DFT results

Formula	Symmetry	Case	Method	Density of electronic states g(E) within roughly 0.4 eV on either side of the Fermi level [states/eV per atom]
epsilon-HfH₂	-	neutral H interstitial (Hᵢ), 48-atom simulation cell	DFT-PBEsol	0.196
ordered Hf₀.₇₅Ti₀.₂₅C	C2/m	neutral Hf monovacancy (V_Hf) (site 1 of 2), 32-atom simulation cell	DFT-PBEsol	0.275
LaIrGe₃	I4mm	Sb atom occupying a Ge lattice site (Sb_Ge) (5-fold site), 1 in every 15 substituted	DFT-r2SCAN	0.308
Nb₄NiSi	P4/mcc	Cu atom occupying a Ni lattice site (Cu_Ni), 1 in every 4 substituted	RPBE	0.863